crystal; space group; case; expt.; theory; result
CuAlSiSe₄; I4̄; -; -; PBE; "lattice parameter a 5.519 angstrom; c 10.71 angstrom"
Ga2Al3As4Sb; Cm; -; -; PBE; "lattice parameter a 7.158 angstrom; cell parameter along the b axis 4.134 angstrom; c 17.05 angstrom"
intermetallic Pt₃Sn; Cmmm; -1.5% biaxial strain in the (110) plane; -; PBEsol; "lattice parameter a 5.581 angstrom; cell parameter along the b axis 5.771 angstrom; c 3.946 angstrom"
Sr; -; (311) surface slab, ca. 8 Å thick; -; PBEsol; "lattice parameter a 6.614 angstrom; cell parameter along the b axis 21.94 angstrom; average distance from each atom to its closest neighbor 3.960 angstrom; vertical distance between the top and bottom atoms 7.075 angstrom"
Ni; I4/mmm; Zn substituting for Ni, under +1.5% of biaxial strain in the (001) plane, 3.7% Zn; -; PBE; "lattice parameter a 2.525 angstrom; c 3.472 angstrom; average bond length at the dopant site (12 nearest neighbors) 2.516 angstrom; relative change in volume per atom 0.560 %"
K₄ZnAsP; R3m; Li-on-Zn substitution (Li_Zn), substituted fraction x = 1/4; -; PBEsol; "lattice parameter a 5.596 angstrom; c 26.64 angstrom; average bond length at the dopant site (2 nearest neighbors) 2.360 angstrom; relative change in volume per atom 0.755 %"
ordered AlAs₀.₅Sb₀.₅; P2; Ga-on-Al substitution (Ga_Al) (site 2 of 2), substituted fraction x = 1/12; -; PBEsol; "lattice parameter a 5.933 angstrom; cell parameter along the b axis 5.927 angstrom; c 9.322 angstrom; average bond length at the dopant site (4 nearest neighbors) 2.560 angstrom; relative change in volume per atom -0.126 %"
SiO2; C2/c; -; -; PBEsol; "lattice parameter a 8.919 angstrom; cell parameter along the b axis 4.973 angstrom; c 8.890 angstrom; β (conventional cell) 112.0 °"
α-CsCl; Pm-3m; -; a = 4.11 Å (CsCl type); PBEsol; lattice parameter a 4.063 angstrom
ordered LiCl₀.₅Br₀.₅; P3m1; -; -; PBEsol; "lattice parameter a 4.008 angstrom; c 6.403 angstrom; density 2.409 g/cm3; average distance from each atom to its closest neighbor 2.390 angstrom; minimum distance between any two atoms 2.342 angstrom"
3R-CuAlO₂; -; Zn-on-Al substitution (Zn_Al), 1-in-7 doping, with +0.8% equibiaxial strain parallel to (0001); -; PBEsol; "lattice parameter a 2.874 angstrom; c 16.91 angstrom; average bond length at the dopant site (6 nearest neighbors) 2.057 angstrom; relative change in volume per atom 0.143 %"
CaH12O6I2; P321; -; a = 8.4, c = 4.26 Å (J1_3 type); PBEsol; "lattice parameter a 8.363 angstrom; c 4.047 angstrom"